When O_i^{0} in monoclinic nickel metavanadate [C2/c] (calculated in a cell of 36 atoms) is calculated with HSE, the computed width of the largest electronic gap close to EF is 3.284 eV, the computed energy separation between the highest filled and lowest empty states is 3.284 eV, the M_tot per cell is 8 Bohr magnetons and the highest spin moment of any atom is 1.759 Bohr magnetons.
When the (11-20) surface of HfZrC [P3m1] (4.9 Å film) is calculated with r²SCAN, the surface formation energy is 2.48 J/m^2.
We ran HSE on orthorhombic Ba2SnPbRh2Ge4 [Amm2] and found that its atomic volume is 23.1 Å³ per atom.
We ran r²SCAN on Ga_Pd^{0} in hexagonal Sr2PdGa3 [P-6m2] (relative to the pure elements, supercell of 24 atoms) and found that its formation energy is 0.34 eV.